B2GP-PLYP-D3(BJ)//ωB97X-D3(BJ) gives the gas-phase dissociative electron attachment e⁻ + Te(NHMe)(NEtMe) → Te(NHMe)⁻ + NEtMe (remark: not checked against measurements) a thermochemical threshold at 0 K of 0.29 eV.